Formula; System; Functional; Remark; Vacancy–Sc NN distance in the optimized structure [Å]; Vacancy–N NN distance in the optimized structure [Å]; Vacancy–Al NN distance in the optimized structure [Å]
a shorted capacitor of wurtzite Al0.67Sc0.33N (0001) between Pt(111) electrodes; 8 cation planes thick, ordered alloy with zigzag chains of the rarer cation, fcc Pt strained to fit the film, abrupt single-domain model, polarized from bottom to top, with one N vacancy in the layer of cation plane 3 from the bottom, one per 55 Å², neutral cell; r2SCAN+rVV10; not checked against measurements; 2.07; 2.90; 1.90